[PBEsol] HfTiIr₄Zn₂ [I-4m2], +1.6% biaxial strain in the (001) plane, other dimensions held: calculated energy gap = 0.00 eV
[mBEEF] Sr₃ScPt₄ [P4/mmm]: calculated energy gap = 0.00 eV
[r2SCAN+rVV10] MnFe2Pt2Ni5 [P4mm]: calculated energy gap = 0.00 eV
[HSE06] anatase (TiO₂), -0.5% uniaxial strain along [100]: calculated energy gap = 3.75 eV [experimental value: unstrained TiO2 (anatase, I41/amd): band gap = 3.2 eV (bulk value)]